When the (11-20) surface of SrPdF6 [R-3m] (t_film = 14.5 Å) is calculated with HSE06, the surface energy per unit area is 0.16 J m⁻².
When the (010) surface of Ga3NP2 [Imm2] (t_film = 10.9 Å) is calculated with r2SCAN+rVV10, the surface energy per unit area is 1.06 J m⁻².
When the (101) surface of V5Cr4Ni [P4/mmm] (t_film = 5.7 Å) is calculated with LDA (remark: doubtful: it includes the strain energy of another functional's geometry), the surface energy per unit area is 3.56 J m⁻².
When the (010) surface of SrCuCo2F8 [Cmmm] (10.8 Å film) is calculated with MACE-MPA-0 (machine-learned potential), the surface energy per unit area is 0.29 J m⁻².
We ran SCAN+rVV10 on the (110) surface of Ta5W4Ru [P4/mmm] (9.0 Å film) (remark: doubtful: it includes the strain energy of another functional's geometry) and found that its surface energy per unit area is 3.31 J m⁻².
We ran EAM (force field) on the (100) surface of Ti3PdAl2 [Cmmm] (t_film = 5.7 Å) and found that its surface energy per unit area is 1.23 J m⁻².
When the (001) surface of TaVB3 [Cmcm] (t_film = 9.1 Å) is calculated with PET-MAD-S 1.6 (machine-learned potential), the surface energy per unit area is 3.34 J m⁻².
When the (11-20) surface of Zr4SnC2Se [P-6m2] (5.1 Å film) is calculated with HSE06 (remark: doubtful: it includes the strain energy of another functional's geometry), the surface energy per unit area is 2.04 J m⁻².
We ran HSE06 on the (100) surface of MgHg2Zn2Te5 [Imm2] (t_film = 6.7 Å) and found that its surface energy per unit area is 0.24 J m⁻².
We ran r²SCAN on the (100) surface of Ba2SrAg [Pnma] (t_film = 12.7 Å) and found that its surface energy per unit area is 0.46 J m⁻².
We ran r²SCAN on the (110) surface of YSc4 [I4/m] (10.4 Å film) and found that its surface energy per unit area is 1.32 J m⁻².
When the (101) surface of Hf3RhCo2 [P4/mmm] (t_film = 11.9 Å) is calculated with N12 (remark: doubtful: it includes the strain energy of another functional's geometry), the surface energy per unit area is 2.33 J m⁻².